Calculated properties

crystal & symmetry & system & functional & longest Mo bond length in the first coordination shell [Å] & relative change in the (001) interplanar spacing [%] \\
\hline
WMoSi$_{4}$ & C2/m & (001) in-plane biaxial strain of -1.5% & PBEsol & 2.597 & 0.747 \\